At the RPBE ΔSCF on r2SCAN+rVV10 geometries level, an F atom (bonded to Si, and to Ti of the surface) of intact adsorbed SiF2 on bare C54-TiSi2(001) (coverage 0.64 per nm²) (remark: its lab check passed, but had no case like this; the thin slab distorts; the surface is metastable, as it has a lower form; a bond of the surface opens) shows a BE(F 1s) relative to the Fermi edge with single-line experimental calibration of 685.87 eV. According to rev-vdW-DF2//r2SCAN+rVV10, the reaction N-AlH2(NMe3)* + NH3 → N-AlH(NH2)(NMe3)* + H2 (co-reactant's ligand exchange; following N-H* + AlH3(NMe3) → N-AlH2(NMe3)* + H2; the grafted Al is bonded to one N and two NH2 of the surface) on AlN(10-10), with one NH2 on each top Al and one H on each top N (0.93 nm² cell) (remark: r2SCAN+rVV10 missed its lab check on barriers) has an E_act (adsorbed reactants → TS) of 0.67 eV, a transition-state energy relative to the separated reactants of 0.26 eV, a transition-state energy relative to the adsorbed products of 1.01 eV and an overall energy barrier including desorption (largest rise from any state to a subsequent one) of 0.67 eV. According to HSE06, Mn_{i} in zircon (ZrSiO4) (remark: a lower state may be missing; this method missed its lab check on levels) has a full width at half maximum of the emission band at 300 K for hole capture at charge +1 of 0.65 eV. At the r2SCAN+rVV10 level, the reaction Si-C + CH3OH → Si-OCH3 + H-C of one molecule with one Si-C bond in SiCO glass without hydrogen (carbon content 9 at.%, represented by Si42C10O64) (at one 1.93 Å bond picked as typical, with the attacked Si bonded to 2 O and 2 C, and the leaving C to 4 Si at angles of 109°, 113° and 117° to the bond, before the molecule comes) (remark: the glass is a bond-switching model) shows a net atomic charge on the attacked Si (Bader) of 2.99 e and a net Bader charge on the departing C of -2.75 e. At the G0W0@ωB97X-D3(BJ)//ωB97X-D3(BJ) level, gaseous RuOBr3 (name: tribromooxoruthenium) (remark: not checked against measurements) shows a vertical ionization energy from occupied level 13 (counted from the HOMO, degenerate levels as one) of 15.0 eV, a vertical ionization energy from occupied level 14 (counted from the HOMO, degenerate levels as one) of 15.5 eV, a vertical ionization energy from occupied level 15 (counted from the HOMO, degenerate levels as one) of 15.9 eV, a vertical ionization energy from occupied level 16 (counted from the HOMO, degenerate levels as one) of 15.9 eV, a vertical ionization energy from occupied level 17 (counted from the HOMO, degenerate levels as one) of 24.4 eV and a vertical ionization energy from occupied level 18 (counted from the HOMO, degenerate levels as one) of 29.9 eV. At the r2SCAN level, a silicon dangling bond back-bonded to three carbon atoms near the interface of Al2O3 with the (0001) face of 4H-SiC (0.8 Å into the 4H-SiC from interface 1, the Si face, (0001), of 4H-SiC against Al2O3, total charge 0, reaction: Si• + NH3 → Si-NH2 + H) (remark: one path at one site in one model; an end point may not be fully relaxed; the path dips below its start; not checked against measurements) shows a ΔE = E_final − E_initial of -0.57 eV. At the r2SCAN level, an undercoordinated C atom substituting for Si in the topmost layer and bonded only to three C near the boundary between SiO2 and the polar faces of 4H-SiC (model 4) (0.9 Å into the 4H-SiC from interface 1, the Si face, (0001), of 4H-SiC against SiO2, total charge -1, reaction: C-H → bare C + H in a nearby bond) (remark: one path at one site in one model; the bonds that change differ from those named; the same calculation in HSE06 missed its lab check) shows an energy of the transition state relative to the neutral passivated site alone and an electron at the conduction edge of 4H-SiC of 4.89 eV. At the r2SCAN level, (Y, W) co-doped monoclinic HfO2 (P21/c) with 12.5% Y and 6.25% W on the cation sites (relaxed lattice parameters and positions (zero stress), one Hf26Y4W2O64 SQS, no configurational averaging) (remark: not checked against measurements) shows a pseudocubic short-axis length of 5.146 Å, a second-longest pseudocubic lattice parameter of 5.204 Å and a long-axis lattice parameter of the pseudocubic cell of 5.320 Å. At the PBEsol + non-self-consistent spin-orbit coupling on rescaled r2SCAN geometries level, an isolated 1.79 nm thick (001) slab of orthorhombic platinum silicide (PtSi) (space group Pnma, #62) (slab of 24 atomic planes cleaved to leave Si 0.66 Å above the underlying Pt plane on each face, conduction along [100] at 300 K) (remark: not checked against measurements) shows a G_ball/W (ΔE_F = -0.2 eV) of 7.77 G₀/nm, a G_ball/W (ΔE_F = -0.1 eV) of 8.09 G₀/nm, a G_ball/W (ΔE_F = +0.1 eV) of 8.08 G₀/nm and a G_ball/W (ΔE_F = +0.2 eV) of 8.73 G₀/nm. According to RPBE on rescaled rev-vdW-DF2 geometries, H substituting for one Al atom in the outermost atomic layer of Al-terminated NiAl(100) (H relaxed to one side of the vacancy, including the energy of vacancy formation) (remark: the same calculation in rev-vdW-DF2 missed its lab check on pure metals; the clean slab may be magnetic; metastable, as the impurity lies lower away from the site) has an E_f(H_Al) with μ_H = ½ E(H2, g) and μ_Al from bulk Al of 0.84 eV. According to HSE06, Sn on Ga's site near the interface of amorphous HfO2 on amorphous InGaZnO4 (1.1 Å into the amorphous InGaZnO4 from interface 1) (remark: one site in one model; shallow levels aren't counted; a lower state of another sort isn't counted) has a charge state stable throughout the band gap of amorphous InGaZnO4 of 1 e. At the HSE06+D3(BJ)//r2SCAN+rVV10 level, a lone Ru adatom on the H-terminated 4H-SiC(0001) surface, one H per top-layer Si (surface reactions not excluded) (remark: the same calculation in r2SCAN+rVV10 missed its lab check; it reacts with the surface, and a lower structure may well be missing) shows a −E_ads, relative to the free atom (positive for stable adsorption) of 3.30 eV. At the r2SCAN+rVV10 level, a surface Zn atom (bonded to 3 O, and to S of the adsorbate; 1.2 Å below the adsorbate-free surface's top heavy atom) beside the adsorbed product of the step OH* + H2S → SH* + H2O on hydroxyl-terminated wurtzite ZnO(0001) with bridging OH at a surface density of 5.6 nm⁻² (adsorbed at an areal density of 0.92/nm²) (remark: the slab has an unscreened polarization field; the product may have lower forms) shows a smallest bonded Zn–O distance of 1.97 Å, a max. Zn-O bond distance of 1.98 Å and a length of the Zn-S bond to the adsorbed species of 2.28 Å. According to r2SCAN with HSE06 band edges + a hydrogenic model with r2SCAN's band mass, Ag_{i} in cubic InAl3P4 (space group P-43m, #215) (ordered alloy) (remark: a lower state may be missing; less sure for a partly filled d or f shell; the host's gap may be too narrow) has a (+1/0) thermodynamic transition level above the valence band edge of 2.32 eV and a (+1/0) thermodynamic transition level below the conduction band edge of 0.08 eV. At the r2SCAN+rVV10 level, a free-standing HfO2 slab (parent phase: polar orthorhombic Pca21, orientation: (011), cation layers: 6) (c as the polar axis, uptake of 3 H2O per surface plus transfer of 1 H⁺ from the positive to the negative surface, cell area 37 Å²) (remark: not checked against measurements; the bare film is only metastable) shows a ΔE_ads per cell for H2O on the clean film (negative for exothermic adsorption) of -10.758 eV. At the LAK with a full core hole on r2SCAN geometries level, an O atom (of a hydroxyl; neighbours Zn at 2.08 Å (which has 4 O), Zn at 2.08 Å (5 O), In at 2.18 Å (5 O); H at 0.988 Å; 0.99 Å from the defect) at interstitial H (charge +1; as a hydroxyl; nearest metals Zn at 2.5 Å, Zn at 2.6 Å, Ga at 2.7 Å, In at 2.7 Å and In at 2.9 Å) in amorphous In-Ga-Zn-O (In:Ga:Zn = 2:2:1) (broadened by 1 eV, energy scale aligned to the experimental peak of ZnO) (remark: such values missed their lab check; a learned potential made the glass) shows an O K-edge onset energy (σ = 0.25 Mb) of 533.48 eV, an E_centroid (O K-edge XAS, 528–548 eV) of 539.37 eV, an oxygen K-edge absorption peak energy (1st of 3 peaks) of 536.8 eV, a hν at the 2nd of 3 O K-edge absorption maxima of 538.8 eV and an O K-edge absorption peak energy (3rd of 3 peaks) of 541.6 eV. At the r2SCAN ΔSCF level, an In atom (neighbours O at 2.08, 2.10, 2.16 and 2.17 Å; H at 1.89 Å; nearest metal Ga at 3.22 Å; 1.89 Å from the defect) at two interstitial H from a split H2 (charge 0; as one H on metal and a hydroxyl; the metals nearest to either H are In at 1.9 Å, In at 2.0 Å, In at 2.5 Å, In at 2.6 Å and In at 2.7 Å) in amorphous In-Ga-Zn-O (In:Ga:Zn = 10:1:1) (remark: not checked against measurements; a learned potential made the glass) shows a ΔBE(In 3d) relative to the In mean in the defect-free film of 0.13 eV. At the r2SCAN+rVV10 on rescaled rev-vdW-DF2 geometries level, H_Si in NiSi(010) (Ni/Si-terminated, site depth 5.0 Å) (b < a < c, H at a side of the vacated site, vacancy formation included) (remark: the same calculation in rev-vdW-DF2 missed its lab check on pure metals) shows an E_f(H_Si) with μ_H = ½ E(H2, g) and μ_Si from bulk Si of 1.52 eV. According to harmonic transition-state theory on rev-vdW-DF2, the reaction SiH2I2* → SiH2I* + I* on Co/Si-terminated CoSi(100) precovered with 3.2 Me-amd per nm² (1.56 nm² cell, Me-amd: N,N'-dimethylacetamidinate) (remark: this method missed its lab check on clean surfaces' barriers; it may split as it lands; the layer has a lower arrangement that the search missed; the saddle has no imaginary mode on a rigid slab; the saddle is mainly another motion than the bond's breaking) has a decadic logarithm of the forward rate coefficient in s⁻¹ at 200 °C of 8.1, a decadic logarithm of the forward rate coefficient in s⁻¹ at 300 °C of 8.7 and a decadic logarithm of the forward rate coefficient in s⁻¹ at 400 °C of 9.2. At the HSE06 level, C on B's site next to Si on B's site in BN (space group F-43m) (charge +1, spin 1/2, about Cs symmetry, nucleus: B with 4 N at 1.54 to 1.57 Å, 2.32 Å from the atom with the most spin, mean of 2 alike) (remark: this charge is never the stable one) shows a ¹¹B nuclear quadrupole coupling eQV_zz/h of 0.42 MHz, an asymmetry parameter η of 0.41, a net unpaired spin inside the atomic Voronoi polyhedron of 0.021 electrons, a s-projected spin magnetization within the atom's PAW sphere of 0.004 electrons and an atomic p spin population ρ_p (PAW sphere) of 0.007 electrons. According to HISS, a Ge dangling bond (backed by two Si and one Ge) with N in place of the Ge near the interface of SiO2 on relaxed Si0.25Ge0.75(001) (0.9 Å into the Si0.25Ge0.75 from interface 1) (remark: one site in one model; the same calculation in HSE06 missed its lab check) has a defect transition level (0/-2) above E_V of Si0.25Ge0.75 of 1.04 eV. According to LAK on r2SCAN geometries, an O atom (bonded to 2 In and 1 Zn; 2.87 Å from the defect) at an O vacancy holding two H (charge +2; as one H on metal and a hydroxyl; the missing O was bonded to 4 In; nearest metals In at 1.9 Å, In at 2.4 Å, In at 2.5 Å, In at 2.9 Å and Zn at 3.5 Å) in amorphous In-Zn-O with In:Zn = 2:1 (remark: such values missed their lab check; a learned potential made the glass) has an oxygen-17 quadrupolar coupling C_Q of 4.93 MHz. According to r2SCAN+rVV10, the band of the bend of OH bonded to Si and Ta (mixed with the Si-O stretch of OH bonded to Si and Ta; motion of the slab's own bonds; one mode per cell) at the reacting site before the step Ta-O-H* + HfCl4 → Ta-O-HfCl3* + HCl (earlier: TaCl5 binds at O-H and loses Cl as HCl, then H2O replaces the grafted group's Cl with OH, releasing HCl (four times)) on (101)-oriented alpha-cristobalite SiO2 with 4.9 Q3 Si-OH surface sites per nm² (A_cell = 1.6 nm²) has a relative weight of the specified vibration in the band of 49 %. At the G0W0@ωB97X-D3(BJ)//ωB97X-D3(BJ) level, gaseous SiH2(vinyl) (name: dihydrido(vinyl)silicon) (remark: not checked against measurements) shows a vertical ionization energy from occupied level 1 (counted from the HOMO, degenerate levels as one) of 8.1 eV, a vertical ionization energy from occupied level 2 (counted from the HOMO, degenerate levels as one) of 10.6 eV, a vertical ionization energy from occupied level 3 (counted from the HOMO, degenerate levels as one) of 11.0 eV, a vertical ionization energy from occupied level 4 (counted from the HOMO, degenerate levels as one) of 11.9 eV, a vertical ionization energy from occupied level 5 (counted from the HOMO, degenerate levels as one) of 12.6 eV and a vertical ionization energy from occupied level 6 (counted from the HOMO, degenerate levels as one) of 14.4 eV. According to HSE06 ΔSCF on r2SCAN geometries, an In atom (with a share of the trapped electrons; neighbours O at 2.07, 2.10, 2.11 and 2.21 Å; nearest metal Ga at 2.61 Å; 4.79 Å from the defect) at interstitial H (charge -1; as a hydroxyl; nearest metals Ga at 2.5 Å, Ga at 2.6 Å, In at 2.8 Å, Ga at 2.8 Å and Ga at 3.6 Å) in amorphous In-Ga-Zn-O (In:Ga:Zn = 1:4:1) (remark: not checked against measurements; a learned potential made the glass; metals trap two of the electrons, and in HSE06 such forms are almost never as stable as charge +1; without the cell's charged background, about 0.2 eV higher per unit of positive charge) has a ΔBE(In 3d) relative to the In mean in the defect-free film of -0.20 eV. According to rev-vdW-DF2//r2SCAN+rVV10, the etch step (*N)2SiF2 + HF(g) + HF(g) → (*N)SiF3 + *NH + HF(g) (HF breaking the Si-N back bond, with a second HF as the proton's relay; once the site has reacted with 1 HF) on a-Si3N4 surface at coverages of 4.3 nm⁻² for NH2 and 4.3 nm⁻² for NH (at the Si atom initially bonded to two F (1.59, 1.61 Å) and two N (1.73, 1.75 Å), 1.73 Å bond cleaved, 1.16 nm² surface cell) (remark: not checked against measurements; its edge-sharing tetrahedra may be unusually reactive; one patch of a glass that a learned potential made; one site of one small amorphous model; the surface is metastable, as it has a lower form) has a net energy change from isolated reactants to isolated products of -0.05 eV and a ΔE (separated reactants → adsorbed products) of -0.80 eV. At the HSE06-D3(BJ)//r2SCAN+rVV10 level, the etch step F2(g) → F (on a further Ge and a further Ge) + F (on the site's neighbour Ge), with the surface's Ge-Ge parted (the first reaction of F2 near the Ge-Ge back bond of (*Ge)2(*GeF)GeF) on Ge(100)-(2×1), with one F on each dimer atom (1.28 nm² cell) (remark: its k-points omit Γ, so the gap may be too wide) shows a calculated thin-slab bandgap (before the etch step, surface states included) of 1.75 eV, a highest occupied level of the slab relative to the vacuum level before reaction of -7.60 eV, a position of the slab's lowest empty level prior to reaction, with the vacuum level set to zero of -5.85 eV, a calculated thin-slab bandgap (transition state, surface states included) of 1.47 eV and a calculated thin-slab band gap including surface states with the products adsorbed of 1.60 eV. According to r2SCAN+rVV10, a shorted capacitor of wurtzite Al0.67Sc0.33N (0001) on Mo(110) and under Ru(0001) (8 cation planes thick, ordered alloy with zigzag chains of the rarer cation, bcc Mo and hcp Ru strained to fit the film, abrupt single-domain model, polarized away from the top interface) (remark: not checked against measurements) has a zero-field P_z of the mid-film structure (layered hexagonal reference) of 105.3 μC/cm², an electric displacement field (D) at the film midplane of 104.7 μC/cm², an out-of-plane strain at the film centre with respect to bulk constrained to the same in-plane lattice of 0.0 % and a bulk value of the average out-of-plane cation–anion polar shift of 0.50 Å. At the r2SCAN+rVV10 level, isolated Re atom on a suspended pristine 1T-PtS2 monolayer (remark: this method missed its lab check; may not be converged; at its deepest site the atom has taken the place of one Pt, which it pushed off) shows a −ΔE_ads at the most stable site, relative to the free atom of 4.94 eV and an energy relative to bulk Re at its deepest site of 3.02 eV. At the rev-vdW-DF2 level, the reaction Ru(acac)2(CO)2* → Ru(acac)2(CO)* + CO* on Ru(0001) precovered with 3.8 NH per nm² (1.59 nm² cell, acac: acetylacetonate) (remark: this method missed its lab check on clean surfaces' barriers) shows an activation energy (E_a) relative to the adsorbed reactant state of 0.15 eV and a change in apparent activation energy relative to the clean surface, both measured from the gas phase of 0.61 eV. According to RPBE//rev-vdW-DF2, the reaction CHC(O)CHC(O)O* → CC(O)CHC(O)O* + H* on Pt(111) has an activation energy (E_a) relative to the adsorbed reactant state of 0.94 eV. According to r2SCAN, an O vacancy plus N close to the interface between orthorhombic-phase HfO2(100) and amorphous SiO2 (d = 0.7 Å from interface 1, in the o-HfO2 region) (remark: one site in one model; not checked against measurements) has a nitrogen binding energy (positive when bound, relative to the free atom) for a charge-conserving reaction at q = +1 of 4.04 eV, a nitrogen binding energy (positive when bound, relative to the free atom) for a charge-conserving reaction at q = 0 of 6.30 eV and a binding energy (positive if bound) relative to a free N atom (Fermi level at the CBM of orthorhombic HfO2) of 9.01 eV.